the free ion's multiplets run on triclinic europium hydroxide (Eu(OH)3) [P-1, no. 2] finished: free-ion μ_eff of the f ion at 300 K = 3.1 μB